Computed values

| compound | space group | case | method | remark | formation energy with Fermi level in mid gap [eV] |
|---|---|---|---|---|---|
| Hg2ZnS3 | Cmc2_1 | lithium substituting for mercury, growth conditions giving the lowest defect formation energy | r²SCAN with HSE06 band edges | - | 0.24 |
| SrLaAuSe2S | Cmcm | missing selenium atom, growth conditions giving the lowest defect formation energy | r²SCAN+rVV10 with HSE06 band edges | further charges may be stable | 1.94 |
| Sr5Al2Sb6 | Pnma | selenium substituting for antimony, Wyckoff 8d, x = 0.17, y = 0.56, z = 0.17, optimal growth conditions for forming this defect | r²SCAN+rVV10 with HSE06 band edges | further charges may be stable | 1.15 |
| Cu2ZnGeTe3S | Cm | vanadium substituting for zinc, growth conditions giving the lowest defect formation energy | r²SCAN+rVV10 with HSE06 band edges | - | 1.19 |
| BiZn2VO6 | P-1 | missing bismuth atom, growth conditions giving the lowest defect formation energy | r²SCAN with HSE06 band edges | - | 3.31 |
| CdS | P6_3mc | lithium substituting for cadmium, 2b site at fractional coordinates 1/3, 2/3, 0.83, optimal growth conditions for forming this defect | r²SCAN+rVV10 with HSE06 band edges | - | 0.43 |
| CuSi2P3 | Cc | Si vacancy, site 4a at 0.01 0.25 0.5, in the growth that favours it most | r²SCAN with HSE06 band edges | - | 2.29 |
| SrCu2O4 | I4_1/a | copper self-interstitial, equilibrated with the crystal's decomposition phases | r²SCAN with HSE06 band edges | further charges may be stable | 1.85 |